Calculated properties

Task: estimate the HISS result for Ga3NPSb (P3m1).
Answer: calculated band gap 0.00 eV

Q: What does hybrid DFT (HSE06) give for ordered Sc0.5In0.5N (Pmmn) (-1% [001] uniaxial strain)?
A: The calculated band gap is 3.00 eV.

Q: What does DFT (r2SCAN) give for In2Al4P5As (P3m1)?
A: The calculated band gap is 1.58 eV.

Task: estimate the hybrid DFT (HSE06) result for MoTe2 (P63mc).
Answer: calculated band gap 1.31 eV
When MoTe2 (2H, P63/mmc) is measured, the band gap is 1.0 eV (bulk, indirect).